First-principles data

the Bethe-Salpeter equation for an X-ray absorption spectrum (on r²SCAN's bands) gives Zn3BeS4 (I-42m, #121) a cross-section at the first peak of the S K edge by the Bethe-Salpeter equation of 0.27 Mb.
r2SCAN meta-GGA gives CaNb2O4 (Pbcm, #57) a density of 5.47 g/cm³, an energy above competing phases of 17 meV/atom and a cohesive energy of 6.65 eV/atom.
r²SCAN+U gives CrP2O7 (P21/c, #14) a magnetisation of 0.19 T and a lead of parallel spins over the best other order of 5 meV per magnetic atom.
r²SCAN+rVV10 predicts that K2PtTe2 (Cmc21, #36) has a volume of 32.6 Å³/atom.
Boltzmann equation in PET-MAD, on a structure that the potential relaxed and DFT didn't predicts that LuMoO4 (P-1, #2) (temperature: 300) has a mean lattice thermal conductivity at 300 K by the Boltzmann equation in a learned potential of 7.22 W/(m K), a lattice thermal conductivity in its best direction at 300 K by the Boltzmann equation in a learned potential of 8.77 W/(m K), a lattice thermal conductivity in its worst direction at 300 K by the Boltzmann equation in a learned potential of 5.24 W/(m K), a ratio of the best direction's lattice thermal conductivity to the worst's at 300 K by the Boltzmann equation in a learned potential of 1.67, a mean lattice thermal conductivity with one isotope of each element at 300 K by the Boltzmann equation in a learned potential of 7.26 W/(m K) and a mean width of the phonons, as a share of their frequency, at 300 K by the Boltzmann equation in a learned potential of 1.56 %.
HSE06, on the structure from r²SCAN predicts that zircon-type ZrSiO4 has an electronic permittivity in HSE06 of 3.69. In experiments on ZrSiO4 (I41/amd), the electronic permittivity is 3.84 (zircon, at optical frequencies, approximate).
r2SCAN meta-GGA predicts that AcAlO3 (Pm-3m, #221) has a static permittivity of 23.1.
r²SCAN+D4 predicts that LaS5 (Cmcm, #63) has a volume of 24.7 Å³/atom.
DFT (PBEsol) predicts that Ti6N5 (C2/m, #12) has a net moment of 0.00 μB/atom.
r²SCAN+rVV10 gives Ge2Se3 (R-3m, #166) a spin polarisation of the current, negative for the minority spin of 0.00 %, a root-mean-square Fermi velocity of 5.26 10⁵ m/s, a lowest plasma frequency of any direction of 2.79 eV, a resistivity times mean free path of 20.0 10⁻¹⁶ Ω m², a resistivity times mean free path, along the best axis of 17.4 10⁻¹⁶ Ω m² and a resistivity times mean free path, along the worst axis of 29.1 10⁻¹⁶ Ω m².
HSE06 hybrid DFT gives GeCl (R-3m, #166) a calculated band gap of 1.09 eV.
r2SCAN meta-GGA predicts that Cr3Ir7 (Amm2, #38) has an energy of formation of -0.18 eV/atom.
HSE06 hybrid DFT gives ZnIn2SnO6 (R3, #146) a lattice thermal conductivity along a at 300 K by the Boltzmann equation in HSE06 of 6.38 W/(m K), a lattice thermal conductivity along b at 300 K by the Boltzmann equation in HSE06 of 6.38 W/(m K), a lattice thermal conductivity along c at 300 K by the Boltzmann equation in HSE06 of 5.83 W/(m K), a free path beyond which half of the heat is carried at 300 K by the Boltzmann equation in HSE06 of 52.2 nm, a mean lattice thermal conductivity with one isotope of each element at 300 K by the Boltzmann equation in HSE06 of 6.24 W/(m K) and a share of the heat-carrying phonons' scattering that is by four-phonon collisions in HSE06 at 300 K of 11.1 %.
r²SCAN+U predicts that LiNiRhF6 (P42nm, #102) has a net moment of 0.00 μB/atom.
r2SCAN meta-GGA gives the (310) ordered PbHf0.5Zr0.5O3 surface (Cm, #8) a surface energy of 1.09 J/m2.
strained cells' levels (r²SCAN, without spin-orbit coupling) gives BiSb3Te6 (R3m, #160) an electrons' deformation potential of 3.1 eV.